First-principles data

DFT (r2SCAN) run on O-substituted AlAs (F-43m, 3.12% O occupancy on the As site, 6.8×10²⁰ cm⁻³), periodically repeated neutral impurity with 3m point symmetry, at the pure host's r2SCAN lattice constants (remark: not checked against measurements) finished: average O nearest-neighbor distance = 2.254 Å, shortest nearest-neighbour bond length at the oxygen atom = 1.913 Å, largest distance from O to a nearest neighbor = 3.277 Å, distance of O from the ideal lattice position = 0.71 Å, spin magnetic moment per dopant atom = 1 Bohr magnetons, average bond length of the replaced host atom before doping = 2.459 Å